Calculated properties

| compound | symmetry | system | theory | result |
|---|---|---|---|---|
| ordered Sb2Te2.5Se0.5 | P1 | neutral Se-on-Te antisite (site 5 of 5), 30-atom supercell, referenced to the pure elements | MACE-MPA-0+D3(BJ) (machine-learned potential) | ΔEf -0.21 eV |
| CrN5Zr4 | Immm | - | PET-OMat-S (machine-learned potential) | cell volume per atom 11.6 Å^3/atom |
| Mo3N4Ti | P-3m1 | S-on-N substitution (next to 3 Mo and 3 Ti), 6.25% S doping | LDA | electronic DOS in a window of about ±0.4 eV centered on the Fermi energy 0.397 states/eV per atom |
| Cd2HgS2Se | P3m1 | Cu-on-Cd substitution (next to 4 S), 1-in-8 replacement | PBE+U | calculated HOMO-LUMO energy gap ΔEHL 0.000 eV |